ordinary Si-O bond near the interface of SiO2 with Si(001), 0.7 Å into the amorphous SiO2 from interface 1, total charge 0, reaction: Si-O + NH3 → Si-NH2 + H-O / RPBE (remark: one path at one site in one model; the bonds that change differ from those named; more than one step, with one saddle converged; not checked against measurements) / ETS relative to neutral site + NH3(g): 2.60 eV